Simulation summary

Crystal, Symmetry, Case, Functional, Remark, Result
lanthanum yttrium oxide (LaYO₃), "P3m1, no. 156", "titanium substituting for yttrium (Ti_Y), biaxial ε_∥ = -1.2% on (0001), 25% Ti", rSCAN, -, net spin magnetic moment per cell 1 μ_B; maximum local spin moment 0.388 μ_B
Ge3Si3N8, Cc, "Bi substituting for Ge (site 3 of 3), 1 in 6", r2SCAN, doubtful, net spin magnetic moment per cell 1 μ_B
SnGeS4, P3m1, "In substituting for Sn, 1 in 4", PBE+D3(BJ), -, net spin magnetic moment per cell 0.943 μ_B; maximum local spin moment 0.073 μ_B
gallium aluminum antimonide (Ga₂AlSb₃), "I4̄m2, no. 119", "neutral antimony vacancy (V_Sb) (next to 4 Ga), -1% biaxial strain in the (001) plane, 30-atom supercell", PBEsol, doubtful, net spin magnetic moment per cell 0.124 μ_B; maximum local spin moment 0.007 μ_B